DFT results

r2SCAN gives orthorhombic V5TaS2 (Immm) a mean Bader charge (Ta) of -0.18 e, a mean Bader charge (V) of 0.62 e and a mean Bader charge (S) of -1.46 e. r²SCAN+rVV10 gives tetragonal BAsSe4 (I-4) a distance to the next valence band of 0.49 eV. r2SCAN gives orthorhombic AlCoTi (Pnma) a quadrupole coupling size (Co) of 63.1 MHz, a highest NQR line (Co) of 12.6 MHz, a field gradient Vzz (Al) of 1.61 ×10²¹ V/m², a field gradient's asymmetry (Al) of 0.81, a quadrupole coupling size (Al) of 5.71 MHz and a highest NQR line (Al) of 1.56 MHz. r²SCAN+rVV10 predicts that Tl3Bi2InS6 (C2/m) has an electrons per atom (filled shells, Tl 6s) of 1.9, a band centre from the valence band top (filled shells, Tl 6s) of -4.39 eV, an electrons per atom (filled shells, Tl 6p) of 1.0, an electrons per atom (filled shells, Bi 6s) of 2.0, a band centre from the valence band top (filled shells, Bi 6s) of -9.93 eV and an electrons per atom (filled shells, Bi 6p) of 2.1. r2SCAN predicts that TiPd2Pt (P4/mmm) has a reflectance (450 nm) of 59 %, a reflectance (550 nm) of 68 %, a reflectance (633 nm) of 65 % and a reflectance (650 nm) of 66 %. r2SCAN predicts that tetragonal BiGa2Zr5 (I4/mcm) has an interband ε2 (3 eV) of 13 and an interband ε2 (5 eV) of 9.5. r²SCAN+rVV10 gives Ca6Bi2P (P21/c) a volume of 33.3 Å³/atom. r2SCAN predicts that orthorhombic Ga2Y3Ca (Pmc2_1) has an energy of formation of -0.48 eV/atom.